First-principles data

Calculations on a C_N center in ZrAlN2 (P-3m1, No. 164) (5.56% C doping) with GGA-PBE yield a density of states within about 0.4 eV of the Fermi energy of 0.244 states/eV per atom.
With GW (G₀W₀@PBE), we obtain for ordered PbZr0.5Ti0.5O3 (P4mm, No. 99) a calculated electronic band gap of 3.6 eV.
Calculations on a Pb_Ga center in ordered In0.75Ga0.25P (Amm2, No. 38) (-0.75% (001) epitaxial strain, dopant fraction 1/4) with GGA-PBEsol yield an energy of substitution of 1.6 eV.
With GGA-PBEsol, we obtain for Ti2NbVO8 (Immm) a density of states within about 0.4 eV of the Fermi energy of 0.357 states/eV per atom, a spin polarization ratio near the Fermi energy of 76.83 % and a maximum atom-resolved spin moment of 1.494 μB.